At the PBE0 level, fluorine substituting for oxygen complexed with carbon substituting for oxygen (F_O–C_O) in monoclinic hafnium oxide [P2₁/c] (remark: C_O–F_O(+5) may not be converged) shows an Eb for C_O (q = +4) + F_O (q = +1) → (C_O-F_O) (q = +5) (isolated defects minus complex) of -0.98 eV.